PBEsol predicts that the (100) facet of LaHf2Ir2 (I4/mmm) (4.5 Å slab) has a specific surface energy of 1.65 J/m^2.

r2SCAN predicts that a sheet of Hf2Sn2PtSe10 has a theoretical max. energy gap near E_F of 1.120 eV and a theoretical HOMO-LUMO energy gap ΔE_HL of 1.120 eV.

PBEsol predicts that Fe6PtNi2 (C2/m) has a density of electronic states g(E) within roughly 0.4 eV on either side of the Fermi level of 1.044 states/eV per atom, a spin polarization near the Fermi level of -16.92 % and a maximum site-projected spin moment of 2.611 μB.

r2SCAN predicts that an Y-on-Nb substitution (Y(Nb)) in fergusonite LaNbO4 (C2/c) (1 out of 4) has a unit-cell parameter a of 7.532 angstrom, a lattice parameter b of 11.53 angstrom, a c-axis length of 5.363 angstrom, a mean dopant-site bond length (CN = 4) of 2.201 angstrom and a volume change per atom of 2.133 %.

r2SCAN predicts that a Ge-on-Ga substitution (Ge(Ga)) in AgCd2GaSe4 (I-42m) (1 out of 5) has a unit-cell parameter a of 6.092 angstrom, a c-axis length of 11.67 angstrom, a mean dopant-site bond length (CN = 4) of 2.509 angstrom and a volume change per atom of 0.853 %.

r2SCAN gives Y2ScAu2 (P4/mbm) a formation energy from the elements of -0.76 eV atom⁻¹.

MS1 predicts that the (001) facet of SrMgAu (Pnma) (17.8 Å slab) (remark: doubtful: it includes the strain energy of another functional's geometry) has a specific surface energy of 0.68 J/m^2.

PBEsol gives FeNiZn2 (P4/mmm) an average volume per atom of 11.8 Å³ per atom.

PBEsol predicts that the (10-10) facet of TaRuCo (P6_3/mmc) (3.6 Å slab) has a density of electronic states g(E) within roughly 0.2 eV on either side of the Fermi level of 1.220 states/eV per atom.

HSE03 predicts that the (100) surface of Ta2AlO6 (P42/mnm) (9.3 Å film) has a theoretical E_g^dir of 1.584 eV.

HISS gives the (101) facet of Pt2AgGa2 (P4/mbm) (10.5 Å slab) a theoretical band gap E_g of 0.00 eV.

HSE06 gives the (001) facet of Ba8AuIn2 (C2/m) (15.1 Å slab) (remark: doubtful: it includes the strain energy of another functional's geometry) a specific surface energy of 0.42 J/m^2.